First-principles data

Formula; Space group; System; Functional; Remark; Result
tetragonal magnesium boron nitride; P4/mmm; Nᵢ; r²SCAN with HSE06 band edges; -; "unpaired electrons (charge -2) 1; unpaired electrons (charge -3) 0.00"
brownmillerite In₂O₅Sr₂; -; v(Sr); r²SCAN with HSE06 band edges; further charges may be stable; "unpaired electrons (charge -1) 1; unpaired electrons (charge -2) 0.00"